Simulation summary

1. monoclinic V<sub>2</sub>O<sub>5</sub>(001)/tetragonal SrAu<sub>2</sub>O<sub>4</sub>(100) stack: r²SCAN+rVV10 with HSE06 band edges valence-band offset (V<sub>2</sub>O<sub>5</sub> minus SrAu<sub>2</sub>O<sub>4</sub>) -1.48 eV, conduction-band offset (V<sub>2</sub>O<sub>5</sub> minus SrAu<sub>2</sub>O<sub>4</sub>) -1.77 eV
2. hexagonal BeO(11-20) covered by fcc Pd(110), lattice match 3: r²SCAN+rVV10 shortest distance across the interface 2.19 angstrom, interface dipole Δ 0.647 eV
3. ZrSeS/WSSe vdW heterojunction: r²SCAN+rVV10 with HSE06 band edges (remark: this method failed a lab check: barrier for holes) valence-band offset (WSSe minus ZrSeS) 0.988 eV
4. rhombohedral RbHoS<sub>2</sub>(10-14)/rhombohedral InGaZnO<sub>4</sub>(11-20) stack: r²SCAN+rVV10 with HSE06 band edges (remark: 4f levels left out) valence-band offset (RbHoS<sub>2</sub> minus InGaZnO<sub>4</sub>) 1.08 eV, conduction-band offset (RbHoS<sub>2</sub> minus InGaZnO<sub>4</sub>) 1.25 eV
5. Hf<sub>2</sub>Ta<sub>4</sub>N<sub>3</sub> (103) surface (P4<sub>2</sub>/mnm): r2SCAN meta-GGA electron work function 3.52 eV
6. P-AuBr(001) covered by cubic BaO(100): r²SCAN+rVV10 work of interfacial separation 0.330 J m-2, shortest distance across the interface 3.14 angstrom, interface dipole Δ -1.00 eV
7. Ti<sub>2</sub>Ge (I4/mcm): r2SCAN meta-GGA heat of formation -0.61 eV atom⁻¹
8. trigonal La<sub>2</sub>O<sub>2</sub>S(0001) covered by hexagonal Tm(0001): r²SCAN+rVV10 with HSE06 band edges (remark: this method failed a lab check: a barrier's change between two metals on one substrate; 4f levels left out) n-type SBH 0.451 eV, p-type SBH 3.63 eV
9. Ir<sub>2</sub>Si/Si(111) stack: r2SCAN meta-GGA interfacial energy σ 0.0502 J m-2
10. β-Lu<sub>2</sub>Si<sub>2</sub>O<sub>7</sub>(110) covered by hexagonal TaB<sub>2</sub>(10-12): r²SCAN+rVV10 shortest distance across the interface 2.07 angstrom, interface dipole Δ 0.527 eV
11. P4mm BaTiO3(110) on I4/mmm Ba3In2O6(001): r²SCAN+rVV10 work of interfacial separation 0.819 J m-2, shortest distance across the interface 2.50 angstrom, interface dipole Δ 0.873 eV
12. cubic CaSe(100)/orthorhombic SrSnO<sub>3</sub>(010) stack: r²SCAN+rVV10 with HSE06 band edges valence-band offset (CaSe minus SrSnO<sub>3</sub>) 2.78 eV, conduction-band offset (CaSe minus SrSnO<sub>3</sub>) 2.06 eV
13. HfTi<sub>2</sub>W (Fm-3m): r2SCAN meta-GGA net magnetic moment μ 0.47 μB per atom
14. rhombohedral Al<sub>4</sub>C<sub>3</sub>(0001) covered by fcc Au(111): r²SCAN+rVV10 shortest distance across the interface 2.51 angstrom, interface dipole Δ 1.37 eV
15. BiTeCl/MgAl<sub>2</sub>S<sub>4</sub> vdW heterojunction: HSE06 with r²SCAN's spin-orbit shift calculated bandgap of MgAl<sub>2</sub>S<sub>4</sub> 3.02 eV, calculated bandgap of BiTeCl 1.54 eV
16. orthorhombic CaZrO<sub>3</sub>(100) covered by cubic Co<sub>2</sub>MnSi(110): r²SCAN+rVV10 shortest distance across the interface 1.88 angstrom, interface dipole Δ 1.12 eV
17. Lu<sub>2</sub>Zr<sub>4</sub>Ga<sub>3</sub>N<sub>3</sub> (Cmcm): r2SCAN meta-GGA volume per atom 16.6 A^3/atom
18. cubic CsCl(110) covered by orthorhombic InS(010): r²SCAN+rVV10 work of interfacial separation 0.345 J m-2, shortest distance across the interface 2.48 angstrom, interface dipole Δ 2.12 eV
19. β-BeO<sub>2</sub>H<sub>2</sub>(101) covered by tetragonal Pt<sub>3</sub>Ge(101): r²SCAN+rVV10 shortest distance across the interface 1.90 angstrom, interface dipole Δ 1.20 eV
20. trigonal MgCl<sub>2</sub>(0001) covered by body-centered tetragonal In(101): r²SCAN+rVV10 shortest distance across the interface 3.69 angstrom, interface dipole Δ 0.317 eV
21. monoclinic ZnSiO<sub>3</sub>(100) covered by TiO<sub>2</sub>(101) (P4<sub>2</sub>/mnm): r²SCAN+rVV10 work of interfacial separation 1.38 J m-2, shortest distance across the interface 1.92 angstrom, interface dipole Δ 1.48 eV
22. orthorhombic BaBr<sub>2</sub>(100)/orthorhombic ScAlN<sub>2</sub>(010) [wurtzite (10-10)] stack: r²SCAN+rVV10 with HSE06 band edges valence-band offset (BaBr<sub>2</sub> minus ScAlN<sub>2</sub>) -2.57 eV, conduction-band offset (BaBr<sub>2</sub> minus ScAlN<sub>2</sub>) -1.59 eV
23. Hf10NiSnSb4 (I422), (112) surface, no spin: r2SCAN meta-GGA surface energy per unit area 1.66 J m-2
24. ordered CaTe<sub>0.125</sub>S<sub>0.875</sub> (Fm-3m): DD-r²SCANH with spin-orbit coupling calculated bandgap energy 3.61 eV
25. I41/amd ZrSiO4(100) on P-3m1 Pd3P2S8(0001): r²SCAN+rVV10 work of interfacial separation 0.156 J m-2, shortest distance across the interface 2.83 angstrom, interface dipole Δ 1.07 eV
26. ML ZrS<sub>2</sub>/graphite interface: r²SCAN+rVV10 unrelaxed W<sub>sep</sub> 0.309 J m-2, vertical distance between the monolayer and the surface 3.36 angstrom, contact work function 4.35 eV, vacuum level shift on adding the 2D layer 0.963 eV
27. Im-3m W(110) on Pm-3m BaZrO3(100), fit 2: r²SCAN+rVV10 (remark: this method failed a lab check: work of separation) work of interfacial separation 1.65 J m-2
28. monolayer MoSSe (Se side down) on HfTe2: r²SCAN+rVV10 unrelaxed W<sub>sep</sub> 0.267 J m-2, vertical distance between the monolayer and the surface 3.60 angstrom, contact work function 4.88 eV, vacuum level shift on adding the 2D layer 0.707 eV
29. Fm-3m SrF2(111) on P63mc CdBr2(0001) [4H polytype]: r²SCAN+rVV10 work of interfacial separation 0.258 J m-2, shortest distance across the interface 3.46 angstrom, interface dipole Δ 0.350 eV
30. cubic KMgF<sub>3</sub>(100)/orthorhombic Bi<sub>2</sub>TeO<sub>5</sub>(100) stack: r²SCAN+rVV10 with HSE06 band edges valence-band offset (KMgF<sub>3</sub> minus Bi<sub>2</sub>TeO<sub>5</sub>) -2.69 eV, conduction-band offset (KMgF<sub>3</sub> minus Bi<sub>2</sub>TeO<sub>5</sub>) 4.02 eV
31. P63/mmc WS2(0001) on I-42d CuInSe2(110): r²SCAN+rVV10 with HSE06 band edges valence-band offset (WS<sub>2</sub> minus CuInSe<sub>2</sub>) 0.0734 eV, conduction-band offset (WS<sub>2</sub> minus CuInSe<sub>2</sub>) 0.836 eV
32. Ba7SrPb4Ti4O24 (R-3m): HSE06 hybrid DFT calculated bandgap energy 2.40 eV